First-principles data

GaPdRuZr (I-4m2), neutral ruthenium monovacancy (V_Ru), supercell size: 32 atoms | LDA | density of electronic states g(E) within roughly 0.4 eV on either side of the Fermi level: 0.424 states/eV per atom
Cu2GeS3 (Imm2), (100) surface, 5.6 Å film | PBEsol | surface energy per unit area: 0.48 J/m^2